Calculated properties

compound & space group & theory & remark & result \\
\hline
ordered Sc$_{0.25}$In$_{0.25}$Ga$_{0.5}$N & C2/m & TPSS & doubtful: it includes the strain energy of another functional's geometry & energy of formation -0.45 eV per atom \\
Hf2ThO3I6 & Cm & SCAN & doubtful: it includes the strain energy of another functional's geometry & energy of formation -2.13 eV per atom \\
ordered In$_{0.5}$Ga$_{0.5}$S$_{0.75}$Se$_{0.25}$ & P3m1 & PET-MAD-S 1.6+D3(BJ) (machine-learned potential) & - & shear modulus (Hill average) 18.59 GPa; Young's modulus (Hill average) 47.07 GPa; elastic constant C11 90.86 GPa; elastic constant C12 29.93 GPa; elastic constant C13 11.65 GPa; elastic constant C33 41.98 GPa \\
Ti$_{4}$Si$_{3}$Pd & P4/mmm & vdW-DF3-opt1 & - & volume 14.4 Å³ per atom \\